Calculated properties

r2SCAN+rVV10 predicts that a full inhibitor layer of acetic acid (bound by AcOH + OH* → C2H3O2* + H2O) on monoclinic ZrO2(-111), hydroxylated (4.5 bridging OH per nm²) (1.33 nm² surface unit cell, packing density 4.5 molecules/nm²) has a largest gap diameter with the least tightly bound molecule missing of 4.3 Å, a van der Waals surface coverage of 0.72, a largest opening diameter of 3.2 Å and a mean height of the topmost atoms of the molecules above the surface of 3.0 Å.
r2SCAN+rVV10 predicts that a full inhibitor layer of acetic acid (bound by AcOH + NH2* → C2H3O2* + NH3) on a-Si3N4 with 4.3 NH2/nm² and 4.3 NH/nm² (1.16 nm² surface unit cell, packing density 4.3 molecules/nm²) (remark: one patch of a glass that a learned potential made; the slab has a lower form) has a largest gap diameter with the least tightly bound molecule missing of 3.4 Å, a van der Waals surface coverage of 0.73, a largest opening diameter of 3.4 Å and a mean height of the topmost atoms of the molecules above the surface of 2.9 Å.
r2SCAN+rVV10 gives a full inhibitor layer of ethanethiol (bound by EtSH → C2H5S* + ½ H2) on clean Mo(110) surface (1.54 nm² surface unit cell, packing density 5.9 molecules/nm²) a largest gap diameter with the least tightly bound molecule missing of 0.9 Å, a van der Waals surface coverage of 0.97, a largest opening diameter of 0.5 Å and a mean height of the topmost atoms of the molecules above the surface of 5.4 Å.
r2SCAN+rVV10 predicts that a full inhibitor layer of chlorotrimethylsilane (bound by SiMe3Cl → SiC3H9* + Cl*) on clean Cu(111) surface (1.48 nm² surface unit cell, packing density 2.0 molecules/nm²) (remark: this layer may not form) has a largest gap diameter with the least tightly bound molecule missing of 6.1 Å, a van der Waals surface coverage of 0.88, a largest opening diameter of 1.7 Å and a mean height of the topmost atoms of the molecules above the surface of 4.1 Å.
r2SCAN+rVV10 predicts that a full inhibitor layer of diethyl disulfide (bound by Et2S2 → 2 C2H5S*) on bare TiN(100) (1.78 nm² cell, 2.8 molecules per nm²) (remark: its electronic state is in doubt) has a largest gap diameter with the least tightly bound molecule missing of 2.7 Å, a van der Waals surface coverage of 0.97, a largest opening diameter of 0.9 Å and a mean height of the topmost atoms of the molecules above the surface of 5.3 Å.
r2SCAN+rVV10 gives a full inhibitor layer of acetylacetone (enol) (bound by Hacac + OH* → C5H7O2* + H2O) on amorphous Ta2O5 film surface with an areal OH density of 4.7/nm² (1.27 nm² surface unit cell, packing density 3.1 molecules/nm²) (remark: one patch of a glass that a learned potential made; the slab has a lower form) a largest gap diameter with the least tightly bound molecule missing of 5.3 Å, a van der Waals surface coverage of 0.85, a largest opening diameter of 3.1 Å and a mean height of the topmost atoms of the molecules above the surface of 3.5 Å.
r2SCAN+rVV10 gives a full inhibitor layer of 2,2,6,6-tetramethyl-3,5-heptanedione (enol) (bound by Hthd + OH* → C11H19O2* + H2O) on amorphous HfO2 film surface with an areal OH density of 6.7/nm² (1.19 nm² surface unit cell, packing density 1.7 molecules/nm²) (remark: one patch of a glass that a learned potential made) a largest gap diameter with the least tightly bound molecule missing of 5.1 Å, a van der Waals surface coverage of 0.89, a largest opening diameter of 1.5 Å and a mean height of the topmost atoms of the molecules above the surface of 4.7 Å.
r2SCAN+rVV10 gives a full inhibitor layer of butylphosphonic acid (bound by BuPO3H2 → PC4H10O3* + H*) on clean TiSi2(001) with the C54 structure (1.57 nm² surface unit cell, packing density 3.8 molecules/nm²) (remark: sensitive to the site; the slab has a lower form) a largest gap diameter with the least tightly bound molecule missing of 1.3 Å.
r2SCAN+rVV10 gives a full inhibitor layer of bis(dimethylamino)dimethylsilane (bound by SiMe2(NMe2)2 + H* → SiC4H12N* + C2H7N) on disordered RuO2 layer on Ru(0001), with 3.8 OH per nm² (a model of ruthenium's native oxide) (1.57 nm² cell, 1.9 molecules per nm²) (remark: its electronic state is in doubt; one patch of a glass that a learned potential made) a largest gap diameter with the least tightly bound molecule missing of 7.0 Å, a van der Waals surface coverage of 0.80, a largest opening diameter of 2.9 Å and a mean height of the topmost atoms of the molecules above the surface of 3.3 Å.
r2SCAN+rVV10 gives a full inhibitor layer of 2,2,6,6-tetramethyl-3,5-heptanedione (enol) (bound by Hthd → C11H19O2* + ½ H2) on clean W(110) surface (1.48 nm² surface unit cell, packing density 1.3 molecules/nm²) (remark: this form may be reached only by further steps) a largest gap diameter with the least tightly bound molecule missing of 7.1 Å, a van der Waals surface coverage of 0.74, a largest opening diameter of 3.0 Å and a mean height of the topmost atoms of the molecules above the surface of 5.3 Å.
r2SCAN+rVV10 predicts that a full inhibitor layer of imidazole (bound by imidazole → imidazole*) on amorphous Al2O3 film surface with an areal OH density of 7.2/nm² (1.11 nm² surface unit cell, packing density 1.8 molecules/nm²) (remark: one more molecule would fit; one patch of a glass that a learned potential made; the slab has a lower form) has a largest gap diameter with the least tightly bound molecule missing of 8.7 Å, a van der Waals surface coverage of 0.36, a largest opening diameter of 6.8 Å and a mean height of the topmost atoms of the molecules above the surface of 3.2 Å.
r2SCAN+rVV10 predicts that a full inhibitor layer of acetylacetone (enol) (bound by Hacac → C5H7O2* + ½ H2) on clean Ru(0001) surface (1.57 nm² surface unit cell, packing density 2.5 molecules/nm²) has a largest gap diameter with the least tightly bound molecule missing of 3.9 Å, a van der Waals surface coverage of 0.89, a largest opening diameter of 1.5 Å and a mean height of the topmost atoms of the molecules above the surface of 4.5 Å.